First-principles data

Calculations on Fe3GaN in Cmcm (+1.5% biaxial strain in the (001) plane) with DFT (r2SCAN) yield a density of states within about 0.2 eV of the Fermi energy of 0.719 states/eV per atom, a spin polarization near the Fermi level of -34.58 %, a largest local magnetic moment (spin contribution) of 2.406 μB, an E_strain of 3.092 meV atom⁻¹ and an avg. in-plane stress (+ = tension) of 2.882 GPa.

With DFT (PBEsol), we obtain for ordered In0.25Ga0.25Al0.5Sb in P222, no. 16 (+2.25% shear, axes [010] and [100]) a density of states within about 0.2 eV of the Fermi energy of 0.385 states/eV per atom, an E_strain of 1.158 meV atom⁻¹ and a stress in shear of 0.632 GPa.

With WC, we obtain for the Ti-Mo-Rh compound Ti2MoRh in Fm-3m, no. 225 a density of states within about 0.2 eV of the Fermi energy of 0.930 states/eV per atom and a mean Fermi velocity ⟨vF⟩ of 3.490 10⁵ m/s.

Calculations on NbNi in Pmma (+2.4% uniaxial strain along [001]) with DFT (r2SCAN) yield a density of states within about 0.2 eV of the Fermi energy of 1.015 states/eV per atom, a mean Fermi velocity ⟨vF⟩ of 3.135 10⁵ m/s and a σ_uniaxial (tensile > 0) of 4.227 GPa.

With DFT (r2SCAN), we obtain for IrNiPd4 in Amm2 (+0.75% biaxial strain in the (001) plane) a density of states within about 0.2 eV of the Fermi energy of 1.054 states/eV per atom, a spin polarization near the Fermi level of -24.99 % and a largest local magnetic moment (spin contribution) of 1.186 μB.

With DFT (r2SCAN), we obtain for strontium palladium germanide (SrPd5Ge2) in Immm, no. 71 (+3.6% equibiaxial strain in (001), other strain components zero) a density of states within about 0.2 eV of the Fermi energy of 0.431 states/eV per atom, an E_strain of 34.18 meV atom⁻¹ and an avg. in-plane stress (+ = tension) of 7.807 GPa.

Calculations on ordered TaGa0.75Al0.25 in Pmm2, no. 25 (uniaxial strain ∥ [001]: +1%) with DFT-LDA yield a density of states within about 0.2 eV of the Fermi energy of 0.243 states/eV per atom.

With DFT-LDA, we obtain for the Nb-Ir-Al compound NbIr2Al3 in P4/mmm, no. 123 a density of states within about 0.2 eV of the Fermi energy of 0.234 states/eV per atom.

Calculations on TaMoSi2 in R-3m with DFT (r2SCAN) yield a density of states within about 0.2 eV of the Fermi energy of 0.819 states/eV per atom and a mean Fermi velocity ⟨vF⟩ of 3.974 10⁵ m/s.

With DFT (r2SCAN), we obtain for Mo3CAs in Cmcm a density of states within about 0.2 eV of the Fermi energy of 0.707 states/eV per atom, a Hill shear modulus of 68.56 GPa, an aggregate Young's modulus Y (VRH) of 186.4 GPa, an isotropic Poisson ratio (VRH) of 0.360, a speed of sound (longitudinal, polycrystalline) of 5.855 km s⁻¹ and a shear sound speed (polycrystalline) of 2.741 km s⁻¹.

Calculations on titanium vanadium carbide (Ti2V2C3) in R3m, no. 160 with SCAN+rVV10 yield a density of states within about 0.2 eV of the Fermi energy of 0.434 states/eV per atom.

Calculations on the Pt-Ag compound PtAg3 in Pm-3m, no. 221 (4 GPa) with DFT (r2SCAN) (remark: doubtful: the k-mesh, or the interpolation on it, may be too coarse) yield a density of states within about 0.2 eV of the Fermi energy of 0.257 states/eV per atom and a mean Fermi velocity ⟨vF⟩ of 9.350 10⁵ m/s.